Q: What does r2SCAN with HSE06 band edges give for F vacancy in AlF3 in P4/nmm (site 8j at 0.12 0.12 0.09, in the growth that favours it most)?
A: The formation energy with the Fermi level at midgap is -0.37 eV.

Q: What does r2SCAN+U give for a (010) slab of triclinic CoV2O6 (outermost layer 3 O, subsurface V)?
A: The magnetic moment within the atomic spheres of the uppermost Co atoms is 2.50 Bohr magnetons.

Q: What does r²SCAN give for a (001) slab of YAgSe2 in P2_12_12_1, #19 (outermost layer Se, subsurface YAg, Se and Se)?
A: The shift of the outer Se atoms toward the vacuum, relative to the slab midplane is 0.07 Å.

Task: estimate the r²SCAN result for a (101) slab of Fe2MnAl in I4mm, #107 (outermost layer a half-occupied layer of Fe, subsurface Mn).
Answer: WF 3.80 eV

Q: What does r²SCAN give for substitutional strontium on the hafnium site in baddeleyite-type HfO2 (remark: the host may rearrange around Sr_Hf(0))?
A: The (0/2-) charge transition level above the VBM is 0.41 eV.

Task: estimate the HSE result for N on O's site next to P on Si's site in ZrSiO4 in I41/amd (remark: N_O–P_Si(+6) may not be converged).
Answer: magnetic moment (q = +6) 0 Bohr magnetons

Task: estimate the r²SCAN result for a (100) slab of TiTaN2 in P4/mmm, #123 (outermost layer a half-occupied layer of TaN, subsurface TiN).
Answer: shift of the outer Ta atoms toward the vacuum, relative to the slab midplane -0.29 Å and shift of the outer N atoms toward the vacuum, relative to the slab midplane -0.06 Å

Q: What does r2SCAN+rVV10 give for a (010) slab of C4H16I4N2O2Pb in P2_1/c, #14 (outermost layer H, subsurface HI)?
A: The surface formation energy is 0.23 J/m^2.

Q: What does r²SCAN give for Sr3CrTi2O9 in P-3m1, #164?
A: The distance between the nearest chromium and oxygen atoms is 1.91 Å, the distance between the nearest titanium and oxygen atoms is 1.95 Å and the distance between the nearest strontium and oxygen atoms is 2.73 Å.

Task: estimate the r2SCAN with HSE06 band edges result for substitutional sulfur on the fluorine site in NH4CsF2 in Pnma, #62 (crystallographic site 4c, frac. coords. [0.26, 0.25, 0.5]) (remark: further charges may be stable).
Answer: (3+/+) charge transition level above the VBM 2.37 eV, (3+/+) charge transition level below the CBM 5.35 eV, (+/0) charge transition level above the VBM 3.14 eV, (+/0) charge transition level below the CBM 4.58 eV, (0/-) charge transition level above the VBM 4.33 eV and (0/-) charge transition level below the CBM 3.39 eV

Task: estimate the HSE result for a (010) slab of Ag2Mo2O7 in P-1, #2 (outermost layer O, subsurface O and Ag, from the bulk band edges).
Answer: VBM depth below vacuum 8.05 eV

Task: estimate the r²SCAN result for a (102) slab of cuprorivaite (CaCuSi4O10) (outermost layer O, subsurface O and Cu, from the bulk band edges).
Answer: CBM depth below vacuum 4.37 eV